First-principles data

We ran HISS on Ta at an interstitial site in beta-silicon nitride (total magnetic moment 0 μB for q = -1 and 1 μB for q = -2, metastable configuration at q = -1) (remark: one charge is never the lowest (negative U); a lower electronic state was found; the same atoms are lower as another defect; such values missed their lab check) and found that its emission width at 0 K (electron capture at charge -1) is 0.49 eV and its emission width at 0 K (hole capture at charge -2) is 0.50 eV.
We ran DD-r2SCAN on a complex of a substitutional Te dopant and a substitutional Te dopant in diamond cubic silicon (net spin moment: 0 μB for charge +2, 1 μB for charge +1) (remark: it has rearranged away from the named sites; such values missed their lab check) and found that its emission width at 0 K (electron capture at charge +2) is 0.05 eV and its emission width at 0 K (hole capture at charge +1) is 0.06 eV.
When the Zr self-interstitial in monoclinic zirconium dioxide (net spin moment: 1 μB for charge +3, 0 μB for charge +2) is calculated with HISS (remark: such values missed their lab check), the emission width at 0 K (electron capture at charge +3) is 0.44 eV.
When Ag on Si's site in 3C-SiC (F-43m) (net spin 2 μB at charge +1 and 3 μB at charge 0) is calculated with DD-r2SCAN (remark: such values missed their lab check), the emission width at 0 K (electron capture at charge +1) is 0.31 eV.
When Si incorporated on the Hf sublattice in ordered Hf0.5Zr0.5O2 (No. 7) (total magnetic moment 0 μB for q = 0 and 1 μB for q = -1, metastable configuration at q = -1) is calculated with DD-r2SCAN (remark: it has rearranged away from the named sites; the host also self-traps holes; such values missed their lab check), the emission width at 0 K (hole capture at charge -1) is 0.56 eV.
We ran DD-r2SCAN on a complex of Ti incorporated on the Hf sublattice and F incorporated on the O sublattice in baddeleyite-type hafnia (O site, CN = 3 (Hf), d_avg = 2.08 Å, M = 0 μB (q = +1), 1 μB (q = 0), metastable at q = 0) (remark: such values missed their lab check) and found that its emission width at 0 K (electron capture at charge +1) is 0.61 eV.
When a complex of a vacant O site and Ge incorporated on the Al sublattice in alpha-aluminum oxide (No. 167) (net spin moment: 1 μB for charge -2, 0 μB for charge -3) is calculated with hybrid DFT (HSE06) (remark: the same atoms are lower as another defect; such values missed their lab check), the emission width at 0 K (hole capture at charge -3) is 0.64 eV.
We ran HISS on P incorporated on the O sublattice in monoclinic gallium(III) oxide (O site, CN = 3 (Ga), d_avg = 1.91 Å, M = 0 μB (q = +3), 1 μB (q = +2), metastable at q = +3) (remark: it has rearranged away from the named sites; one charge is never the lowest (negative U); one vibration describes it poorly; the host also self-traps holes; such values missed their lab check) and found that its emission width at 0 K (hole capture at charge +2) is 0.40 eV.
When a complex of Ge incorporated on the Si sublattice and Al incorporated on the Si sublattice in alpha-quartz silicon dioxide (total magnetic moment 2 μB for q = +1 and 1 μB for q = 0, metastable configuration at q = +1) is calculated with DD-r2SCAN (remark: the pair isn't bound at some charges; such values missed their lab check), the emission width at 0 K (electron capture at charge +1) is 0.73 eV.
We ran hybrid DFT (HSE06) on Co incorporated on the Y sublattice in cubic yttria (No. 206) (Y site, CN = 6 (O), d_avg = 2.28 Å, M = 3 μB (q = +1), 4 μB (q = 0), metastable at q = +1) (remark: the same atoms are lower as another defect; such values missed their lab check) and found that its emission width at 0 K (electron capture at charge +1) is 0.55 eV.
When Zn on Ga's site next to a vacancy of Ga in wurtzite GaN (P63mc) (net spin 2 μB at charge 0 and 3 μB at charge -1, in a metastable form at charge 0) is calculated with DFT (r2SCAN) (remark: the same atoms are lower as another defect; may be a broken-symmetry spin state; the spin is unsure; such values missed their lab check), the emission width at 0 K (electron capture at charge 0) is 0.32 eV.
When a complex of the O self-interstitial and Al incorporated on the Zn sublattice in monoclinic IGZO (No. 10) (ordered cations, spin moment of 1 μB in the 0 charge state and 0 μB in the -1 charge state) is calculated with HISS (remark: one charge is never the lowest (negative U); such values missed their lab check), the emission width at 0 K (hole capture at charge -1) is 0.46 eV.
When Nb incorporated on the Mg sublattice in B1 magnesia (net spin moment: 1 μB for charge +2, 2 μB for charge +1) is calculated with DFT (r2SCAN) (remark: such values missed their lab check), the emission width at 0 K (electron capture at charge +2) is 0.76 eV.
We ran HISS on a complex of a vacant As site and Zn incorporated on the Ga sublattice in zincblende gallium(III) arsenide (total magnetic moment 0 μB for q = 0 and 1 μB for q = -1, metastable configuration at q = 0) (remark: one charge is never the lowest (negative U); such values missed their lab check) and found that its emission width at 0 K (hole capture at charge -1) is 0.15 eV.
When a complex of a lattice vacancy and a substitutional As dopant in diamond-cubic germanium (net spin moment: 1 μB for charge -2, 0 μB for charge -3) is calculated with HISS (remark: such values missed their lab check), the emission width at 0 K (electron capture at charge -2) is 0.10 eV.
When C on O's site in hexagonal La2O3 (P-3m1) (net spin 1 μB at charge -1 and 0 μB at charge -2) is calculated with DFT (r2SCAN) (remark: the host also self-traps holes; such values missed their lab check), the emission width at 0 K (hole capture at charge -2) is 0.40 eV.
When a complex of a vacant N site and a vacant Al site in 2H-aluminum nitride (net spin moment: 1 μB for charge -1, 0 μB for charge -2) is calculated with HISS (remark: a lower electronic state was found; such values missed their lab check), the emission width at 0 K (electron capture at charge -1) is 0.60 eV and the emission width at 0 K (hole capture at charge -2) is 0.57 eV.